Calculated properties

r²SCAN run on U3Pd20Si6 in No. 225 finished: unscreened plasma frequency = 1.32 eV, root mean square (RMS) electron velocity on the Fermi surface = 1.91 ×10⁵ m/s, electrical resistivity times electron MFP = 60.2 ×10⁻¹⁶ Ω m²
r²SCAN run on Ce4Pa3UN8 in R-3m finished: unscreened plasma frequency = 2.40 eV, root mean square (RMS) electron velocity on the Fermi surface = 2.42 ×10⁵ m/s, electrical resistivity times electron MFP = 22.9 ×10⁻¹⁶ Ω m², minimum unscreened plasma frequency = 2.34 eV, largest principal plasma frequency = 2.51 eV, resistivity scaling figure of merit ρλ for the best axis = 21.2 ×10⁻¹⁶ Ω m²
r²SCAN run on Ti2VB6 in P6/mmm finished: unscreened plasma frequency = 5.36 eV, root mean square (RMS) electron velocity on the Fermi surface = 5.73 ×10⁵ m/s, electrical resistivity times electron MFP = 10.1 ×10⁻¹⁶ Ω m², minimum unscreened plasma frequency = 5.34 eV, largest principal plasma frequency = 5.41 eV, resistivity scaling figure of merit ρλ for the best axis = 9.87 ×10⁻¹⁶ Ω m²
r2SCAN+rVV10 run on Tl3Ca2CeSe6 in No. 12 finished: unscreened plasma frequency = 1.70 eV, root mean square (RMS) electron velocity on the Fermi surface = 2.35 ×10⁵ m/s, electrical resistivity times electron MFP = 44.2 ×10⁻¹⁶ Ω m², minimum unscreened plasma frequency = 1.52 eV, largest principal plasma frequency = 1.97 eV, resistivity scaling figure of merit ρλ for the best axis = 33.5 ×10⁻¹⁶ Ω m²
r²SCAN run on Rh5PdGa4 in No. 123 finished: unscreened plasma frequency = 3.85 eV, root mean square (RMS) electron velocity on the Fermi surface = 3.79 ×10⁵ m/s, electrical resistivity times electron MFP = 14.0 ×10⁻¹⁶ Ω m², minimum unscreened plasma frequency = 2.32 eV, largest principal plasma frequency = 4.42 eV, resistivity scaling figure of merit ρλ for the best axis = 10.6 ×10⁻¹⁶ Ω m²
r²SCAN run on AcAu2In2 in I4/mmm finished: unscreened plasma frequency = 5.29 eV, root mean square (RMS) electron velocity on the Fermi surface = 7.71 ×10⁵ m/s, electrical resistivity times electron MFP = 14.2 ×10⁻¹⁶ Ω m², minimum unscreened plasma frequency = 4.37 eV, largest principal plasma frequency = 5.70 eV, resistivity scaling figure of merit ρλ for the best axis = 12.2 ×10⁻¹⁶ Ω m²
r²SCAN run on Ti3PtN in No. 74 finished: unscreened plasma frequency = 2.32 eV, root mean square (RMS) electron velocity on the Fermi surface = 2.35 ×10⁵ m/s, electrical resistivity times electron MFP = 24.6 ×10⁻¹⁶ Ω m², minimum unscreened plasma frequency = 1.96 eV, largest principal plasma frequency = 2.65 eV, resistivity scaling figure of merit ρλ for the best axis = 19.7 ×10⁻¹⁶ Ω m²
r²SCAN run on Ca2Sc3S6 in No. 12 finished: unscreened plasma frequency = 2.63 eV, root mean square (RMS) electron velocity on the Fermi surface = 4.41 ×10⁵ m/s, electrical resistivity times electron MFP = 32.2 ×10⁻¹⁶ Ω m², minimum unscreened plasma frequency = 2.28 eV, largest principal plasma frequency = 2.81 eV, resistivity scaling figure of merit ρλ for the best axis = 28.7 ×10⁻¹⁶ Ω m²
r²SCAN run on MgAg4Sb2 in No. 166 finished: unscreened plasma frequency = 3.37 eV, root mean square (RMS) electron velocity on the Fermi surface = 6.66 ×10⁵ m/s, electrical resistivity times electron MFP = 32.1 ×10⁻¹⁶ Ω m², minimum unscreened plasma frequency = 3.05 eV, largest principal plasma frequency = 3.93 eV, resistivity scaling figure of merit ρλ for the best axis = 28.0 ×10⁻¹⁶ Ω m²
r²SCAN run on Nb2W3Mo6 in No. 12 finished: unscreened plasma frequency = 6.83 eV, root mean square (RMS) electron velocity on the Fermi surface = 7.78 ×10⁵ m/s, electrical resistivity times electron MFP = 8.68 ×10⁻¹⁶ Ω m², minimum unscreened plasma frequency = 6.38 eV, largest principal plasma frequency = 7.21 eV, resistivity scaling figure of merit ρλ for the best axis = 7.49 ×10⁻¹⁶ Ω m²
r²SCAN run on La5Ru in No. 12 finished: unscreened plasma frequency = 2.46 eV, root mean square (RMS) electron velocity on the Fermi surface = 3.27 ×10⁵ m/s, electrical resistivity times electron MFP = 28.4 ×10⁻¹⁶ Ω m², minimum unscreened plasma frequency = 1.84 eV, largest principal plasma frequency = 2.82 eV, resistivity scaling figure of merit ρλ for the best axis = 22.4 ×10⁻¹⁶ Ω m²
r²SCAN run on Hf4Rh7Si6 in No. 229 finished: unscreened plasma frequency = 2.08 eV, root mean square (RMS) electron velocity on the Fermi surface = 2.85 ×10⁵ m/s, electrical resistivity times electron MFP = 34.3 ×10⁻¹⁶ Ω m²
r²SCAN run on Ca8Y in I4/mmm finished: unscreened plasma frequency = 2.04 eV, root mean square (RMS) electron velocity on the Fermi surface = 2.39 ×10⁵ m/s, electrical resistivity times electron MFP = 30.6 ×10⁻¹⁶ Ω m², minimum unscreened plasma frequency = 1.97 eV, largest principal plasma frequency = 2.18 eV, resistivity scaling figure of merit ρλ for the best axis = 27.6 ×10⁻¹⁶ Ω m²
r²SCAN run on CuSc2Se4 in No. 227 finished: unscreened plasma frequency = 2.69 eV, root mean square (RMS) electron velocity on the Fermi surface = 4.07 ×10⁵ m/s, electrical resistivity times electron MFP = 29.2 ×10⁻¹⁶ Ω m²
r²SCAN run on Sc3HfNi2 in No. 26 finished: unscreened plasma frequency = 2.26 eV, root mean square (RMS) electron velocity on the Fermi surface = 2.01 ×10⁵ m/s, electrical resistivity times electron MFP = 21.3 ×10⁻¹⁶ Ω m², minimum unscreened plasma frequency = 1.98 eV, largest principal plasma frequency = 2.72 eV, resistivity scaling figure of merit ρλ for the best axis = 14.8 ×10⁻¹⁶ Ω m²
r²SCAN run on Ba4PdIn3 in Pmm2 finished: unscreened plasma frequency = 1.90 eV, root mean square (RMS) electron velocity on the Fermi surface = 2.47 ×10⁵ m/s, electrical resistivity times electron MFP = 37.8 ×10⁻¹⁶ Ω m², minimum unscreened plasma frequency = 1.44 eV, largest principal plasma frequency = 2.16 eV, resistivity scaling figure of merit ρλ for the best axis = 30.0 ×10⁻¹⁶ Ω m²
r²SCAN run on TaNb4B6 in No. 65 finished: unscreened plasma frequency = 5.09 eV, root mean square (RMS) electron velocity on the Fermi surface = 6.36 ×10⁵ m/s, electrical resistivity times electron MFP = 12.6 ×10⁻¹⁶ Ω m², minimum unscreened plasma frequency = 4.86 eV, largest principal plasma frequency = 5.31 eV, resistivity scaling figure of merit ρλ for the best axis = 11.7 ×10⁻¹⁶ Ω m²
r²SCAN run on CuAl5 in No. 123 finished: unscreened plasma frequency = 9.73 eV, root mean square (RMS) electron velocity on the Fermi surface = 12.5 ×10⁵ m/s, electrical resistivity times electron MFP = 6.83 ×10⁻¹⁶ Ω m², minimum unscreened plasma frequency = 8.82 eV, largest principal plasma frequency = 10.15 eV, resistivity scaling figure of merit ρλ for the best axis = 6.44 ×10⁻¹⁶ Ω m²
r²SCAN run on Cu2P in No. 225 finished: unscreened plasma frequency = 7.04 eV, root mean square (RMS) electron velocity on the Fermi surface = 8.19 ×10⁵ m/s, electrical resistivity times electron MFP = 8.23 ×10⁻¹⁶ Ω m²
r²SCAN run on CaFe2Si2B in No. 123 finished: unscreened plasma frequency = 2.88 eV, root mean square (RMS) electron velocity on the Fermi surface = 3.70 ×10⁵ m/s, electrical resistivity times electron MFP = 24.0 ×10⁻¹⁶ Ω m², minimum unscreened plasma frequency = 1.49 eV, largest principal plasma frequency = 3.37 eV, resistivity scaling figure of merit ρλ for the best axis = 17.8 ×10⁻¹⁶ Ω m²
r²SCAN run on Ag3Al in No. 139 finished: unscreened plasma frequency = 8.65 eV, root mean square (RMS) electron velocity on the Fermi surface = 12.7 ×10⁵ m/s, electrical resistivity times electron MFP = 8.68 ×10⁻¹⁶ Ω m², minimum unscreened plasma frequency = 8.42 eV, largest principal plasma frequency = 8.77 eV, resistivity scaling figure of merit ρλ for the best axis = 8.64 ×10⁻¹⁶ Ω m²
r²SCAN run on Pd5Pt6Zn in Immm finished: unscreened plasma frequency = 4.53 eV, root mean square (RMS) electron velocity on the Fermi surface = 2.82 ×10⁵ m/s, electrical resistivity times electron MFP = 8.27 ×10⁻¹⁶ Ω m², minimum unscreened plasma frequency = 4.31 eV, largest principal plasma frequency = 4.86 eV, resistivity scaling figure of merit ρλ for the best axis = 7.21 ×10⁻¹⁶ Ω m²
r²SCAN run on Ti2VB2 in No. 127 finished: unscreened plasma frequency = 2.41 eV, root mean square (RMS) electron velocity on the Fermi surface = 2.21 ×10⁵ m/s, electrical resistivity times electron MFP = 19.9 ×10⁻¹⁶ Ω m², minimum unscreened plasma frequency = 1.96 eV, largest principal plasma frequency = 2.61 eV, resistivity scaling figure of merit ρλ for the best axis = 16.9 ×10⁻¹⁶ Ω m²
r²SCAN run on Co4Ir3 in No. 2 finished: unscreened plasma frequency = 4.97 eV, root mean square (RMS) electron velocity on the Fermi surface = 3.61 ×10⁵ m/s, electrical resistivity times electron MFP = 8.40 ×10⁻¹⁶ Ω m², minimum unscreened plasma frequency = 4.79 eV, largest principal plasma frequency = 5.17 eV, resistivity scaling figure of merit ρλ for the best axis = 7.88 ×10⁻¹⁶ Ω m²